First-principles data

Sn₂ReMnNd₂ (space group P4̄m2) (at p = 1.5 GPa) was studied in PBEsol+DMFT, where its largest screened d-shell local moment in the paramagnetic phase equals 3.134 μB and its largest unscreened (instantaneous) d-shell local moment equals 3.370 μB.
Zn₄Pd₃Mn (space group P4/mmm) (+2% equibiaxial strain in (001)) was studied in PBEsol+DMFT, where its largest screened d-shell local moment in the paramagnetic phase equals 3.095 μB and its largest unscreened (instantaneous) d-shell local moment equals 3.292 μB.